Calculations on the (112) facet of HfCuSi₂ (hafnium copper silicide) in P4/nmm, No. 129 with r2SCAN meta-GGA yield a surface formation energy of 1.84 J m-2.
With r²SCAN+rVV10, we obtain for the (11̄0) facet of ZnSnF₄ (zinc tin fluoride) in P1̄, No. 2 a surface formation energy of 0.46 J m-2.
With r2SCAN meta-GGA, we obtain for the (112̄0) facet of intermetallic YPt₂Zn₃ in P6/mmm, No. 191 a surface formation energy of 1.41 J m-2.
Calculations on the (101) surface of ZrCoSi in Pnma with r2SCAN meta-GGA yield a surface formation energy of 1.95 J m-2.
Calculations on the (101) surface of BeSiSb2 in I-42d with r²SCAN+rVV10 yield a surface formation energy of 0.95 J m-2.
With r2SCAN meta-GGA, we obtain for the (101̄1) facet of intermetallic Ba₁₂MgAu₇ in R3̄, No. 148 a surface formation energy of 0.35 J m-2.
Calculations on the (001) facet of La₄Bi₃Te (lanthanum bismuth telluride) in I4/mmm, No. 139 with r²SCAN+rVV10 yield a surface formation energy of 0.64 J m-2.
With r2SCAN meta-GGA, we obtain for the (130) facet of orthorhombic molybdenum monoboride a surface formation energy of 2.77 J m-2.
Calculations on the (001) facet of intermetallic CsHg₂Bi in Pnma, No. 62 with r2SCAN meta-GGA yield a surface formation energy of 0.17 J m-2.
Calculations on the (100) facet of Ag₂HgSnSe₂S₂ in C2, No. 5 with r²SCAN+rVV10 yield a surface formation energy of 0.35 J m-2.
With r2SCAN meta-GGA, we obtain for the (211) facet of antiperovskite Fe₃PtN a surface formation energy of 1.98 J m-2.
Calculations on the (213̄1) facet of intermetallic ThFeCo₄ in P6̄m2, No. 187 with r2SCAN meta-GGA yield a surface formation energy of 1.97 J m-2.